First-principles data

1. KAgCdSeS [#2]: PET-MAD-S 1.6+D3(BJ) (machine-learned potential) (remark: doubtful: the cell and its end members may not have kept one structure) formation energy referenced to the P2/c phases of KAgCdSe2 and KAgCdS2 -0.685 meV/atom